First-principles data

Ta2Ba3Si2N8 (Pca2_1, #29); r²SCAN; magnetic moment: 0.00 μ_B/atom
Hf3YKCN4 (R3m, #160); HSE06; calculated lowest direct bandgap: 1.45 eV
CrMgNa2O4 (Pc, #7); r2SCAN+U, with HSE06's ε∞; g_33,max: 253.5 mV m/N; max. k_t²: 16.3 %; maximum thickness-shear mode (TSM) coupling k²: 28.1 %; maximum piezoelectric energy-harvesting FOM (e31,f)²/(ε_0ε_r): 21.2 GPa
CdMg3Po4 (Pmn2_1, #31); r2SCAN+rVV10; lattice thermal conductivity along the a axis at 300 K from the Boltzmann transport equation with r2SCAN: 2.01 W/(m K); lattice thermal cond. κ_latt ∥ b (T = 300 K, r2SCAN, Boltzmann eq.): 1.80 W/(m K); c-axis phonon thermal conductivity κ_ph at T = 300 K (Boltzmann transport equation, r²SCAN meta-GGA): 2.38 W/(m K); Λ at κ_cum/κ_L = 0.5 (r2SCAN phonon BTE, 300 K): 88.3 nm; isotopically pure average lattice thermal conductivity at 300 K (r2SCAN, BTE): 2.07 W/(m K); r2SCAN+rVV10 four-phonon scattering fraction for heat-carrying modes at 300 K: 27 %
Sn4In(21-30) surface (P6/mmm, #191); PBEsol; work function: 4.11 eV
Fe9Ta7Sb8 (F-43m, #216); r²SCAN; theoretical density: 11.05 g/cm^3; formation energy with respect to competing phases: 53 meV atom⁻¹; cohesive energy: 5.03 eV atom⁻¹
ZnB2S4 (I-4, #82); r2SCAN+rVV10; electron density-of-states effective mass: 0.59 m₀; DOS effective mass m_d* for holes: 3.27 m₀; smallest vertical gap to the next band up among states near the conduction band edge: 0.56 eV; electron effective mass in the lightest direction: 0.51 m₀; electron effective mass in the heaviest direction: 0.75 m₀; splitting between the spin-up and spin-down conduction band minima: 0.00 eV
FeSeS (Pbca), (011) surface, no spin; r2SCAN+rVV10; surface energy: 1.36 J m⁻²